Formula	Space group	Theory	Mean linear CTE (300–1000 K, r2SCAN) [10⁻⁶/K]	(∂P/∂T)_V at room temperature (r2SCAN) [MPa/K]	Mode-averaged Grüneisen parameter at room temperature calculated with the r²SCAN functional	Mean linear thermal expansivity at room temperature calculated with r2SCAN including London dispersion [10⁻⁶/K]
CuSb	P6$_3$/mmc	r²SCAN+rVV10, quasi-harmonic to first order	16.3	4.54	2.13	15.87